Cleavage through a sheet of Pt on Co sites in the (0001) plane of Co [P63/mmc] (4.78 Pt per nm² or 1 per 4 primitive cells of the plane, neutral cell, cut between atomic planes 1.98 Å apart) was studied in r²SCAN on rescaled PBEsol geometries (remark: the same calculation in PBEsol missed its lab check), where its change in relaxed work of separation per Pt atom (bulk-to-surface segregation energy, negative if embrittling) equals -0.59 eV and its relative change in relaxed work of separation with respect to the pure crystal equals -10.2 %.